First-principles data

Formula  Case  Method  Remark  Result
decomposition HCOOH* → HCO* + OH* at 1.9 (EtCp) nm⁻² precoverage on Ir(111)  1.61 nm² cell  harmonic transition-state theory on RPBE//rev-vdW-DF2  -  log₁₀ of the forward rate constant kf (s⁻¹) at 200 °C 1.0; log₁₀ of the forward rate constant kf (s⁻¹) at 300 °C 2.6; log₁₀ of the forward rate constant kf (s⁻¹) at 400 °C 3.7; base-10 logarithm of the per-site reverse rate constant in s⁻¹ at 300 °C and unit coverages 9.6
the reaction Al(N(CH3)2)F2* → Al(N(CH3)2)F* + F* on Al-terminated NiAl(100)  -  harmonic transition-state theory on r²SCAN+rVV10//rev-vdW-DF2  the same calculation in rev-vdW-DF2 missed its lab check on barriers  log₁₀ of the forward rate constant kf (s⁻¹) at 200 °C 7.0; log₁₀ of the forward rate constant kf (s⁻¹) at 300 °C 8.1; log₁₀ of the forward rate constant kf (s⁻¹) at 400 °C 8.8; base-10 logarithm of the per-site reverse rate constant in s⁻¹ at 300 °C and unit coverages 8.1; log10 of the reaction probability per incident gas molecule at 300 °C 0.0
reaction Rh(Me-amd)(CO)2* → Rh(CO)2* + Me-amd* on Rh(111) precovered with 7.6 CO per nm²  1.57 nm² cell, Me-amd: N,N'-dimethylacetamidinate  harmonic transition-state theory on optB88-vdW//rev-vdW-DF2  the same calculation in rev-vdW-DF2 missed its lab check on clean surfaces' barriers; may be too fast, as any rise to the separated fragments isn't counted  log₁₀ of the forward rate constant kf (s⁻¹) at 200 °C 11.0; log₁₀ of the forward rate constant kf (s⁻¹) at 300 °C 11.6; log₁₀ of the forward rate constant kf (s⁻¹) at 400 °C 12.0
reaction Ru(tmm)* → Ru* + tmm* on Al/Ru-terminated RuAl(110)  tmm: trimethylenemethane  harmonic transition-state theory on optB88-vdW//rev-vdW-DF2  the same calculation in rev-vdW-DF2 missed its lab check on barriers  log₁₀ of the forward rate constant kf (s⁻¹) at 200 °C 4.1; log₁₀ of the forward rate constant kf (s⁻¹) at 300 °C 5.7; log₁₀ of the forward rate constant kf (s⁻¹) at 400 °C 6.8; base-10 logarithm of the per-site reverse rate constant in s⁻¹ at 300 °C and unit coverages 8.9
reaction Zr(CH3)2Cp2* → Zr(CH3)Cp2* + CH3* on Al-terminated D023-ZrAl3(110)  -  harmonic transition-state theory on optB88-vdW//rev-vdW-DF2  the same calculation in rev-vdW-DF2 missed its lab check on barriers; the barrier may be too low, as DFT didn't follow the whole path; the barrier may be far too high, as the path may not begin at the reactant's lowest pose  log₁₀ of the forward rate constant kf (s⁻¹) at 200 °C 7.4; log₁₀ of the forward rate constant kf (s⁻¹) at 300 °C 8.5; log₁₀ of the forward rate constant kf (s⁻¹) at 400 °C 9.2; base-10 logarithm of the per-site reverse rate constant in s⁻¹ at 300 °C and unit coverages 1.1; log10 of the reaction probability per incident gas molecule at 300 °C -3.0
reaction Ti(CH3CH(CH3)O)4* → Ti(CH3CH(CH3)O)3* + CH3CH(CH3)O* on Si-terminated C54-TiSi2(111) precovered with 2.8 CH3CH(CH3)O per nm²  1.82 nm² cell  harmonic transition-state theory on optB88-vdW//rev-vdW-DF2  the same calculation in rev-vdW-DF2 missed its lab check on clean surfaces' barriers; the surface itself rearranges; the search may have missed a lower arrangement of the layer; may be too fast, as any rise to the separated fragments isn't counted  log₁₀ of the forward rate constant kf (s⁻¹) at 200 °C -5.1; log₁₀ of the forward rate constant kf (s⁻¹) at 300 °C -2.5; log₁₀ of the forward rate constant kf (s⁻¹) at 400 °C -0.7; log10 of the reactive sticking coefficient at 300 °C, neglecting site blocking by the layer -10.2
transfer of one chlorine atom from SiH₂Cl₂* to the surface, leaving SiH₂Cl*, on NiSi(111) (Ni/Si-terminated, 1.7 preadsorbed CH₂CHCH₂/nm²)  1.16 nm² cell  harmonic transition-state theory on r²SCAN+rVV10//rev-vdW-DF2  the same calculation in rev-vdW-DF2 missed its lab check on clean surfaces' barriers; the saddle is mainly another motion than the bond's breaking  log₁₀ of the forward rate constant kf (s⁻¹) at 200 °C 11.6; log₁₀ of the forward rate constant kf (s⁻¹) at 300 °C 11.6; log₁₀ of the forward rate constant kf (s⁻¹) at 400 °C 11.6; base-10 logarithm of the per-site reverse rate constant in s⁻¹ at 300 °C and unit coverages -1.9
reaction Hf(CpH)* → Hf* + CpH* on Hf/N-terminated HfN(100)  -  harmonic transition-state theory on rev-vdW-DF2  this method missed its lab check on barriers; DFT didn't follow the whole path  log₁₀ of the forward rate constant kf (s⁻¹) at 200 °C -12.1; log₁₀ of the forward rate constant kf (s⁻¹) at 300 °C -7.9; log₁₀ of the forward rate constant kf (s⁻¹) at 400 °C -5.0; base-10 logarithm of the per-site reverse rate constant in s⁻¹ at 300 °C and unit coverages 1.9
cyclo[CH(SiI₃)CHCHCHCH]* → (Cp)* + SiI₃* step on an Si-terminated ZrSi₂(021) slab in the c < a < b setting  -  harmonic transition-state theory on r²SCAN+rVV10//rev-vdW-DF2  the same calculation in rev-vdW-DF2 missed its lab check on barriers  log₁₀ of the forward rate constant kf (s⁻¹) at 200 °C -0.6; log₁₀ of the forward rate constant kf (s⁻¹) at 300 °C 2.0; log₁₀ of the forward rate constant kf (s⁻¹) at 400 °C 3.9; base-10 logarithm of the per-site reverse rate constant in s⁻¹ at 300 °C and unit coverages -4.2; log10 of the reaction probability per incident gas molecule at 300 °C -1.6
decomposition of Al(CH₃)₂Cl* to Al(CH₃)₂* + Cl* on the Al/Ir termination of IrAl(110) in the presence of preadsorbed aluminum (3.9 atoms/nm²)  1.02 nm² cell  harmonic transition-state theory on rev-vdW-DF2  this method missed its lab check on clean surfaces' barriers; it may split as it lands; may be too fast, as any rise to the separated fragments isn't counted  log₁₀ of the forward rate constant kf (s⁻¹) at 200 °C 9.4; log₁₀ of the forward rate constant kf (s⁻¹) at 300 °C 10.1; log₁₀ of the forward rate constant kf (s⁻¹) at 400 °C 10.6
CH₃CH₂OH(ads) → CH₂CH₂OH(ads) + H(ads) on Ru(0001) at an O precoverage of 9.8 nm⁻²  1.02 nm² cell  harmonic transition-state theory on r²SCAN+rVV10//rev-vdW-DF2  the same calculation in rev-vdW-DF2 missed its lab check on clean surfaces' barriers  log₁₀ of the forward rate constant kf (s⁻¹) at 200 °C 2.9; log₁₀ of the forward rate constant kf (s⁻¹) at 300 °C 4.4; log₁₀ of the forward rate constant kf (s⁻¹) at 400 °C 5.5; base-10 logarithm of the per-site reverse rate constant in s⁻¹ at 300 °C and unit coverages 9.9
Co(CO)₃* → Co(CO)₂* + CO* on Co-precovered, Si-terminated CoSi₂(111) (2.7 Co/nm²)  1.12 nm² cell  harmonic transition-state theory on optB88-vdW//rev-vdW-DF2  the same calculation in rev-vdW-DF2 missed its lab check on clean surfaces' barriers  log₁₀ of the forward rate constant kf (s⁻¹) at 200 °C 11.6; log₁₀ of the forward rate constant kf (s⁻¹) at 300 °C 11.8; log₁₀ of the forward rate constant kf (s⁻¹) at 400 °C 11.9